Simulation summary

| Formula | Space group | System | Functional | Remark | Result |
|---|---|---|---|---|---|
| decomposition of H2O* to OH* + H* over silicon-terminated tetragonal MoSi2(112) with preadsorbed oxygen (12.1 atoms/nm²) | - | lateral cell area: 1.24 nm² | RPBE//rev-vdW-DF2 | the surface itself rearranges; the layer rearranges into a higher form than its reference, and a lower one may exist; the layer has a lower arrangement that the search missed; may include a further rebuilding of the surface | activation barrier for the back reaction starting from separately adsorbed products 1.70 eV |
| LiCa2Ge3 | Pnnm | r²SCAN meta-GGA geometry, axes labelled b, a, c from longest to shortest | r2SCAN + Boltzmann transport with a constant relaxation time | this method missed its lab check on Hall coefficients for a constant mean free path; so anisotropic that a polycrystal's value can lie far from the mean; numerically unsure, as it hardly conducts in one direction | ordinary low-field Hall coefficient RH for B ∥ a at 295 K (negative for electrons) 4.22 ×10⁻¹⁰ m³/C; weak-field ordinary Hall coefficient at 295 K with the magnetic field along the b axis 12.9 ×10⁻¹⁰ m³/C; low-field ordinary RH (295 K, H ∥ c) 12.8 ×10⁻¹⁰ m³/C; orientationally averaged weak-field ordinary Hall coefficient at 295 K 9.97 ×10⁻¹⁰ m³/C |
| aqueous cleavage of the B-O bond of [B(OH)3-OSiH3]⁻ (a cluster model of borosilicate glass) by acid hydrolysis with H3O⁺ | - | microsolvated by 3 additional H2O, c(etchant) = 1 mol/L, dissociative path | DLPNO-CCSD(T)/CBS//B3LYP-D4 plus ωB97M-V/SMD solvation | this method missed its lab check; the change with temperature is unreliable | log10 of the pseudo-first-order Eyring rate constant per bond in s⁻¹ at 80 °C and 1 mol/L etchant 7.6; log10 of the pseudo-first-order Eyring rate constant per bond in s⁻¹ at 160 °C and 1 mol/L etchant 8.6 |
| interstitial O in amorphous In-Ga oxide (In:Ga = 1:5) | - | at a site where it rests at charge 0 as a peroxide ion, with O bonded to Ga at 1.85 Å, Ga at 2.34 Å, and O bonded to Ga at 1.96 Å, In at 2.18 Å | r2SCAN meta-GGA | a learned potential made the glass; not checked against measurements, and a related check on crystals missed; one site in one model; includes a lasting rearrangement of the glass | transition level ε(0/2-) measured from the VBM 0.86 eV |
| reaction H2* → 2 H* on Ru(0001) precovered with 1.9 PhEt per nm² | - | 1.59 nm² cell, PhEt: ethylbenzene | r2SCAN+rVV10//rev-vdW-DF2 | the same calculation in rev-vdW-DF2 missed its lab check on clean surfaces' barriers; the clean surface's cell may differ in width | ΔΔE_TS (covered − clean, each vs. gas phase) 0.15 eV |
| Be-doped antipolar orthorhombic Pbca ZrO2 with 9.38% Be on the cation sites and 4.69% charge-compensating O vacancies on the O sites | - | no applied stress, one SQS realization with cell contents Zr29Be3O61 | r2SCAN+rVV10 | - | effective CN of Be 3.0; mean bond length at Be sites 1.562 Å; effective CN of Zr 6.5; mean bond length at Zr sites 2.136 Å; effective CN of O 3.0; mean bond length at O sites 2.053 Å |
| reaction AlH2* + CuI* → AlH2I* + Cu* on Cu(111) | - | - | optB88-vdW//rev-vdW-DF2 | this method puts whole depositions too far uphill | reaction energy with each species adsorbed separately -0.02 eV |
| additional cobalt atom in the amorphous HfO2 matrix | - | charge q = 0, average of all cells | HSE06 on r2SCAN geometries | not checked against measurements; a learned potential made the glass; a lower path may be missing | overall barrier to travel 10 Å from the most stable position 2.05 eV |
| aluminum nitride (AlN) | P63mc | WZ phase, relaxed [2-1-10] tensile test, constant P = −2 GPa, σ and ε referenced to the hydrostatic state | r2SCAN meta-GGA | - | σ_true (tension, ε = 1%) 3.39 GPa; σ_true (tension, ε = 2.5%) 8.17 GPa; σ_true (tension, ε = 5%) 15.4 GPa; σ_true (tension, ε = 7.5%) 21.7 GPa; σ_true (tension, ε = 10%) 27.2 GPa; σ_true (tension, ε = 12.5%) 31.8 GPa |
| equilibrium C4H5O4⁻(aq) ⇌ C4H4O4²⁻(aq) + H⁺(aq) | - | ligand, in any protonation state: succinate | DLPNO-CCSD(T)/CBS//B3LYP-D4 plus ωB97M-V/SMD solvation with no outer waters and a literature proton hydration energy | the same calculation in ωB97M-V/SMD missed its lab check; the method's mean absolute error on like measurements is 3.2 log units | −log Ka at 25 °C 10.3 |
| low-density a-InGaZnO4 model with ρ = 4.75 g·cm⁻³ | - | Zn atom (bonded to 4 O; 3.30 Å from the defect) at an O vacancy holding one H (charge +1; as H on metal; the missing O was bonded to 2 In and 1 Ga; nearest metals Ga at 1.7 Å, In at 2.1 Å, Zn at 3.3 Å, In at 3.4 Å and In at 3.6 Å) | r2SCAN meta-GGA | not checked against measurements; a learned potential made the glass; includes a lasting rearrangement of the glass; without the cell's charged background, about 0.2 eV higher per unit of positive charge; with the core hole its sign may differ | Zn 1s binding energy shift in the initial-state approximation, relative to the Zn mean in the pristine film -0.11 eV; initial-state Zn 1s core-level shift (CLS) from the same atom's binding energy in the pristine structure 0.05 eV |
| mono-H-terminated Si(100)-(2×1) (one H bonded to each dimer atom) | - | etch step (*Si)2SiCl2 + Cl(g) → (*Si)SiCl3 + *Si• (Cl• breaking the Si-Si back bond; once the site has reacted with 1 HCl), A = 1.18 nm² per surface cell | RPBE//r2SCAN+rVV10 | not checked against measurements; the radical is already chemically bound; without the halogen atom's spin-orbit coupling | adsorption energy before reaction (negative if bound) -0.89 eV |
| adsorbate-free W (110) facet | - | C atom (bonded to 3 F and C; C-F 1.33 to 1.39 Å, C-C 1.50 Å) of intact adsorbed hexafluoroacetylacetone (enol), adsorbed at an areal density of 0.88/nm² | RPBE ΔSCF on r2SCAN+rVV10 geometries | its lab check passed, but had no case like this | C 1s core-electron binding energy (CEBE) from EF on a scale anchored to one measured line 291.43 eV |
| gaseous CH2=NH | - | name: methanimine | binary-encounter-Bethe (BEB) theory on Hartree-Fock orbitals with an ωB97M-V threshold | not checked against measurements | Maxwellian electron-impact ionization rate coefficient at Te = 2 eV 8.9e-17 m³/s; Maxwellian electron-impact ionization rate coefficient at Te = 3 eV 7.9e-16 m³/s; Maxwellian electron-impact ionization rate coefficient at Te = 5 eV 5.5e-15 m³/s; Maxwellian electron-impact ionization rate coefficient at Te = 10 eV 3e-14 m³/s |
| titanium disilicide (TiSi2) | Fddd | Nb_Ti defect, chemical potentials bounded by the elemental phases or spontaneous vacancy formation, competing compounds not considered | PBEsol on r2SCAN geometries | not checked against measurements | Nb impurity formation energy in the Ti-rich limit, referenced to bulk Nb -0.03 eV; Nb impurity formation energy in the Si-rich limit, referenced to bulk Nb -2.04 eV |
| hydroxylated monoclinic HfO2(-111) slab carrying 2.3 bridging and 2.3 terminal OH groups per square nanometer | - | band of the antisymmetric Hf-O stretch of O bonded to three Hf (mixed with the antisymmetric Hf-O stretch of O bonded to two Hf; one mode per cell) at the reacting site after the step O-H* + O-HfCl3* → (O)2HfCl2* + HCl (earlier: HfCl4 binds at O-H and loses Cl as HCl), A_cell = 1.3 nm² | rev-vdW-DF2 | such values missed their lab check in r2SCAN+rVV10; the product may have lower forms; less sure, as it couples to atoms that were held | vibrational frequency in the harmonic approximation 693 cm^-1 |
| amorphous Si3N4 with 4.3 NH2 and 4.3 NH per nm² | - | etch step (*N)2(*NH)Si(NH2) + HF(g) + HF(g) → (*N)(*NH)SiF(NH2) + *NH + HF(g) (HF breaking the Si-N back bond (to *N), with a second HF as the proton's relay), at the Si that starts bonded to N at 1.71, N at 1.71, N at 1.81 and N at 1.85 Å, whose 1.81 Å bond breaks, 1.16 nm² cell | HSE06-D3(BJ)//r2SCAN+rVV10 | r2SCAN+rVV10 missed its lab check on barriers; a higher saddle may lie on the way; a lower adsorbed state, with the proton already passed, may exist; a proton is already shared or passed in the adsorbed state; its edge-sharing tetrahedra may be unusually reactive; one patch of a glass that a learned potential made; one site of one small amorphous model; the surface is metastable, as it has a lower form | ΔE‡ relative to the adsorbed reactants 1.49 eV |
| Cl-loss channel forming Zn(GeH3)⁻ in DEA to gaseous Zn(GeH3)Cl | - | - | CCSD(T)//ωB97X-D3(BJ) | not checked against measurements | 0 K thermochemical threshold energy 3.08 eV |
| monoclinic ZrO2 | P21/c | La on Zr's site, in its lowest form at each charge | DD-r2SCAN | not checked against measurements | P_min (q = -1, EF at VBM), lowest principal value of the elastic dipole tensor Pij (P > 0 for expansion) 11.8 eV; elastic dipole tensor, middle principal component, q = -1, EF at VBM, positive if the defect expands the lattice 19.3 eV; maximum eigenvalue of the elastic dipole tensor Pij for q = -1 and EF = E_VBM (positive = expansive) 24.5 eV |
| the reaction Mo(cyclo[C(CHCH3)CHCHCHCH])(EtCp)* → Mo(EtCp)* + cyclo[C(CHCH3)CHCHCHCH]* on Mo(110) | - | - | rev-vdW-DF2 | this method puts whole depositions too far uphill | reaction energy with each species adsorbed separately -0.08 eV |
| one Nb atom on free-standing monolayer h-BN with a 21.8° tilt boundary of pentagons and heptagons, with B-B bonds | - | where it lands from above, in a periodic sheet of 96 atoms | r2SCAN+rVV10 | the cell has a second, opposite boundary | energy of the highest occupied state referenced to the atom-side vacuum level -3.71 eV; LUMO energy referenced to vacuum at the atom-bearing face -2.49 eV |
| amorphous Si2N2O (1.7 NH2/nm², 3.4 OH/nm², 3.4 NH/nm²) | - | reaction O-H* + SiMe3(NMe2) → O-SiMe3* + HNMe2 (SiMe3(NMe2) = (dimethylamino)trimethylsilane), slab cell with a surface area of 1.18 nm² | rev-vdW-DF2//r2SCAN+rVV10 | r2SCAN+rVV10 missed its lab check on barriers; its edge-sharing tetrahedra may be unusually reactive; one patch of a glass that a learned potential made; the slab has a lower form | transition-state energy relative to the adsorbed state 0.45 eV; energy of the transition state with respect to the separated reactants -0.27 eV |
| gaseous [Ca(OEt)2]2 | - | - | PBE0-D3(BJ) | - | closest Ca-O separation between the central atom and its ligands 2.020 Å; longest center-to-ligand Ca-O distance 2.243 Å; IAO charge on the central Ca 1.84 e; net Bader charge on the Ca center 1.62 e; separation of the two central atoms 3.376 Å |
| oxo-transfer reaction RhCl(CO) + N2O → RhOCl(CO) + N2 in the gas phase | - | - | transition-state theory with Eckart tunneling on PBE0-D3(BJ)//ωB97X-D3(BJ) | the same calculation in ωB97M-V missed its lab check on rates | log₁₀ of the second-order rate constant (cm³ molecule⁻¹ s⁻¹) in the infinite-pressure limit at 100 °C -25.0; log₁₀ of the second-order rate constant (cm³ molecule⁻¹ s⁻¹) in the infinite-pressure limit at 200 °C -22.3; log₁₀ of the second-order rate constant (cm³ molecule⁻¹ s⁻¹) in the infinite-pressure limit at 300 °C -20.6; log₁₀ of the second-order rate constant (cm³ molecule⁻¹ s⁻¹) in the infinite-pressure limit at 400 °C -19.3 |
| amorphous Al2O3 with 7.2×10¹⁴ OH/cm² | - | MoF6 adsorbed on a full inhibitor layer of bis(dimethylamino)dimethylsilane (bound by SiMe2(NMe2)2 + H* → SiC4H12N* + C2H7N; 1.8 per nm²), less one molecule per cell,, surface cell area 1.11 nm², p = 10 Pa | transition-state theory on optB88-vdW//r2SCAN+rVV10 | not checked against measurements; one patch of a glass that a learned potential made; the slab has a lower form; with estimated vibrations | log10(equilibrium coverage) of the molecularly adsorbed species at 400 °C, as a fraction of sites and with reactions neglected -6.0 |
| the aqueous equilibrium [Ge(OH)4] + C4H6O6 ⇌ [Ge(C4H4O6)(OH)2(H2O)] + H2O | - | ligand, in any protonation state: L-tartrate | ωB97M-V/C-PCM//B3LYP-D4 with no outer waters | not checked against measurements, and ωB97M-V/SMD's mean absolute error on binding constants is 8.1 log units | log K value for the reaction at 25 °C -1.5 |
| a-SiO2 surface at a coverage of 4.1 OH/nm² | - | band of the C-C stretch of CH bonded to two C and Hf (mixed with the skeletal bend at Hf bonded to five C, two N and O; the lower in wavenumber of 2 such; one mode per cell) at the reacting site before the step O-H* + O-Hf(C5H5)(NMe2)2* → (O)2Hf(C5H5)(NMe2)* + HNMe2 (earlier: HfCp(NMe2)3 binds at O-H and loses NMe2 as HNMe2), A_cell = 1.5 nm² | r2SCAN+rVV10 | not checked against measurements; one small patch, and a learned potential made the glass | IR band intensity per simulation cell (electric field along the surface normal) 0.3 km/mol |
| pristine NiSi(010) in the Pnma setting with b as the smallest lattice parameter | - | F atom (in C2F3O; bonded to C; one of 3 alike) of reacted CF3COOH (split into OH (on Si) and C2F3O (on Ni and Si)), adsorbed at an areal density of 0.89/nm² | r2SCAN+rVV10 | the thin slab distorts; the surface is metastable, as it has a lower form; other products may be lower | F-C bond distance 1.36 Å; height above the topmost non-hydrogen atom of the adsorbate-free surface 3.2 Å |
| fluorinated β-Ga2O3(010) with 11.6×10¹⁴ F/cm² | - | reaction Ga* + F* + Hdmae(g) → Ga(dmae)* + HF(g) (dmae = 2-dimethylaminoethoxide) at a top Ga atom (originally bonded to 3 F and 2 O), A = 1.37 nm² per surface cell | HSE06-D3(BJ)//r2SCAN+rVV10 | not checked against measurements; the surface is metastable, as it has a lower form | reaction energy of the ligand's uptake -1.62 eV |
| gaseous IF4⁺ | - | singlet, cation of: iodine tetrafluoride | ωB97X-D3(BJ) | - | shortest central atom–ligand distance d(I–F) 1.794 Å; longest center-to-ligand I–F distance 1.838 Å; smallest F–I–F valence angle 85 degrees; largest ∠F–I–F 163 degrees |
| transition state in the aqueous cleavage of the Ge-S bond of GeH2(OH)-SGeH3 (a cluster model of GeS2) by HCl | - | 3 further explicit waters, etchant at 1 mol/L, its parts already together, direct path with no adduct; at this point: Ge-Cl forms, Ge-S breaks and H transfer | B3LYP-D4/C-PCM | - | germanium–sulfur separation along the bond to the leaving group 3.147 Å; absolute value of the imaginary frequency 978 cm^-1; length of the forming Ge–Cl bond 2.261 Å; ∠(incoming group···central atom–leaving group) 174 degrees |
| (Al,Y):ZrO2, tetragonal P42/nmc, 3.12% Al plus 3.12% Y cation-site substitution with compensating vacancies on 1.56% of O sites | - | no applied stress, one SQS realization with cell contents Zr30AlYO63 | r2SCAN+rVV10 | not checked against measurements | average high-frequency dielectric constant ε∞ 5.00 |